GdCuF$_6$ (space group R-3m) / DFT-r2SCAN (remark: doubtful) / electron effective mass 1.19 m_e
Re7Fe (space group Fm-3m) / DFT-PBEsol / volume 14.1 Å³/atom